DFT results

Within HISS, trigonal SnW3Se8 in P-3m1 is found to have a theoretical electronic band gap of 0.00 eV.

Within r2SCAN+SOC, orthorhombic Sc6PtCu5(010) in Cmmm (20.5 Å thick layer) is found to have a theoretical electronic band gap of 0.00 eV.

Within HSE06, tetragonal Cr8Rh(101) in I4/mmm (8.1 Å thick layer) is found to have a theoretical electronic band gap of 0.00 eV.

Within HSE06, HgZn4S3Te2 in R3m is found to have a theoretical electronic band gap of 0.95 eV.

Within r2SCAN+SOC, trigonal Li2BaCaP2 in P-3m1 is found to have a theoretical electronic band gap of 1.06 eV.

Within rVV10, monoclinic ZrSn2Se3Te3 in Cm is found to have a theoretical electronic band gap of 0.00 eV.

In the lab, bulk Pd0.5Co0.5 (alloy) shows a band gap of 0 eV (metallic, no gap). rhombohedral CoPd(0001) in R-3m (8.4 Å thick layer) was studied in HSE06, where its theoretical electronic band gap equals 0.00 eV.

Measurements on WTe2 (1T', 6-layer polytype) find a band gap of 0.06 eV (quantum spin Hall monolayer on bilayer graphene/6H-SiC, scanning tunneling spectroscopy). Within LDA, 2H-WTe2 in P63/mmc is found to have a theoretical electronic band gap of 0.86 eV.

YNbIr2Sb2 in Pmn21 was studied in rVV10, where its theoretical electronic band gap equals 0.62 eV.

trigonal In2Ga2P3As in P3m1 was studied in r2SCAN+D3(BJ), where its theoretical electronic band gap equals 0.60 eV.

Within BEEF-vdW, orthorhombic PtSbSe in Pmn21 is found to have a theoretical electronic band gap of 0.00 eV.

Within HSE06, orthorhombic RbKPtTe2(100) in Imm2 (4.0 Å thick layer) is found to have a theoretical electronic band gap of 0.36 eV.

Within HSE06, the (001) surface of V2MoGe6 in C222 (6.6 Å film) is found to have a theoretical electronic band gap of 0.00 eV.

Within HSE06, the (010) surface of Sr3In2As4 in C2/m (8.7 Å film) is found to have a theoretical electronic band gap of 1.08 eV.

Within SCAN, the (010) surface of BeHg5Te6 in Cm (6.7 Å film) is found to have a theoretical electronic band gap of 1.09 eV.

Within AM05, hexagonal Sr2Ag3In6(10-10) in P-62m (7.3 Å thick layer) is found to have a theoretical electronic band gap of 0.00 eV.

monoclinic Li2MgZrS4 in P2/m was studied in HSE06, where its theoretical electronic band gap equals 1.75 eV.

Within HSE06, orthorhombic K4Cu2SbBi in Amm2 is found to have a theoretical electronic band gap of 1.40 eV.

When bulk CaI2 (P-3m1) is measured, the band gap is 6.0 eV. Within GW (G0W0 from PBEsol), a nanosheet of 1T-CaI2 (4-layer-thick film) is found to have a theoretical electronic band gap of 6.26 eV.

monoclinic Sr2Pt2In(010) in C2/c (5.9 Å thick layer) was studied in r2SCAN, where its theoretical electronic band gap equals 0.00 eV.

The (11-20) surface of CsLaSTe in R3m (8.9 Å film) was studied in HISS, where its theoretical electronic band gap equals 2.97 eV.

tetragonal TaMn4Al3(110) in P4/mmm (6.3 Å thick layer) was studied in PBEsol+DMFT, where its theoretical electronic band gap equals 0.00 eV.

Within PBEsol, orthorhombic Zn2SnSiN4(110) in Pmn21 (8.4 Å thick layer) is found to have a theoretical electronic band gap of 0.64 eV.

monoclinic ZnHg2BiI3 in Pm was studied in LDA, where its theoretical electronic band gap equals 0.00 eV.

The (10-11) surface of Pt7Ag6 in R-3m (13.5 Å film) was studied in HISS, where its theoretical electronic band gap equals 0.00 eV.

monoclinic Ba2Ca2Sn2AsP3 in Cm was studied in r2SCAN, where its theoretical electronic band gap equals 0.77 eV.

trigonal KGeVCl6(11-20) in P312 (13.0 Å thick layer) was studied in r2SCAN, where its theoretical electronic band gap equals 0.72 eV.

Within r2SCAN+rVV10, tetragonal MgNi2Ga in P4/mmm is found to have a theoretical electronic band gap of 0.00 eV.

Within r2SCAN, rhombohedral Co2NiAl4(11-20) in R3m (6.8 Å thick layer) is found to have a theoretical electronic band gap of 0.00 eV.

monoclinic Mg2Cd8S6Te3Se in Pm was studied in v2-sregTM, where its theoretical electronic band gap equals 0.69 eV.

Within HSE06, tetragonal Ir3Pt(110) in P4/mmm (9.6 Å thick layer) is found to have a theoretical electronic band gap of 0.00 eV.

Within HSE12s, the (110) surface of Y5GaAl4 in P4/mmm (7.5 Å film) is found to have a theoretical electronic band gap of 0.00 eV.